First-principles data

crystal, symmetry, case, functional, remark, result
Al4GeO8, No. 12, -, DFT-PBEsol, -, CBM effective mass 0.41 m_e
Sr2Bi2S7, No. 74, -, DFT-r2SCAN, without LO-TO splitting, ω_max(Γ) 292 1/cm
Rh2PtNiAl4, No. 166, -, DFT-PBEsol, -, lowest ω_opt(Γ) (< 0 if imaginary) 99.19 1/cm
MgRhF6, No. 148, -, DFT-PBEsol, -, lowest ω_opt(Γ) (< 0 if imaginary) 112.8 1/cm
Ni2Ge, P63/mmc, -, r2SCAN+rVV10, -, volume per atom 11.4 A^3/atom
La2AgCu, Fm-3m, -, MACE-MPA-0 (machine-learned potential), -, volume per atom 26.4 A^3/atom
BaAg2TiF8, No. 10, "(100) biaxial strain, ε = -0.75%", r2SCAN+rVV10, -, volume per atom 15.1 A^3/atom
Zr6InSi, No. 200, -, SevenNet-l3i5 (machine-learned potential), -, bulk modulus 107 GPa
CaIr2As2, No. 139, -, DFT-r2SCAN, -, volumetric mass density 9.995 g/cm³; avg. NN distance r_NN 2.612 Å; lattice parameter a 4.032 Å; unit-cell edge length c 11.74 Å; mean bond length between the Ca site and its 16 nearest neighbours 3.398 Å
Sc3PTe2, I4/mmm, on the lattice of In3PTe2, TM, -, density of states within about 0.2 eV of the Fermi energy 0.529 states/eV per atom
HgZnSn2P4, No. 82, -, DFT-r2SCAN, -, calculated smallest valence-to-conduction band gap at the same k-point 0.636 eV
V5Mo, No. 164, "(0001) biaxial strain, ε = -1.2%", DFT-HSE06, -, volume per atom 13.3 A^3/atom